Simulation summary

Calculations on orthorhombic MnFePdNi [Pmmm, No. 47] with GGA-PBE yield a near-Fermi-level density of states (DOS, window half-width ≈ 0.2 eV) of 1.021 states/eV per atom, a mean Fermi velocity ⟨vF⟩ of 2.892 10⁵ m/s, a spin polarisation near the Fermi level of -56.40 % and a maximum spin magnetic moment on a single atom of 3.380 μB.
Calculations on rhombohedral CoCuSi2As2 [R3m, No. 160] with GGA-PBEsol yield a near-Fermi-level density of states (DOS, window half-width ≈ 0.2 eV) of 0.552 states/eV per atom.